Computed values

| compound | space group | case | theory | remark | result |
|---|---|---|---|---|---|
| bare TiN(100) | - | N atom (in C6H18N3Sn; bonded to 2 C and Sn) of reacted Sn(NMe2)4 (split into C6H18N3Sn (on Ti) and C2H6N (on Ti)), coverage 0.86 per nm² | r²SCAN+rVV10 | other products may be lower | shortest N–C bond 1.44 Å; maximum N–C bond length 1.45 Å; r(N-Sn) 2.07 Å; vertical distance above the highest heavy atom of the adsorbate-free surface 4.6 Å |
| ligand-exchange pathway from Ta(CH3)3Cl2 + Si2H6 to TaH(CH3)3Cl + SiH3SiH2Cl in the gas phase | - | - | transition-state theory with Eckart tunneling on PBE0-D3(BJ)//ωB97X-D3(BJ) | not checked against measurements | log₁₀[k_∞(100 °C)/(cm³ molec⁻¹ s⁻¹)] -28.9; log₁₀[k_∞(200 °C)/(cm³ molec⁻¹ s⁻¹)] -25.9; log₁₀[k_∞(300 °C)/(cm³ molec⁻¹ s⁻¹)] -23.8; log₁₀[k_∞(400 °C)/(cm³ molec⁻¹ s⁻¹)] -22.4 |
| wurtzite AlN with Li on 4.17% of the cation sites and Si on 8.33% of the cation sites | - | stress-free, one quasi-random Al42Si4Li2N48 cell | r²SCAN+rVV10 | this method missed its lab check | ε_∞,⊥ 4.21; ε_∞,∥ 4.40 |
| GeSi3 | P-4m2 | Be_Si, an ordered alloy, on the 2g site with 2 Si + 2 Ge neighbours at a mean 2.38 Å, with the pure elements as reservoirs | rev-vdW-DF2 with HSE06 band edges | not checked against measurements | formation energy for E_F in the middle of the band gap 1.31 eV; thermodynamically stable charge state at E_F = E_VBM + E_g/2 -2 e |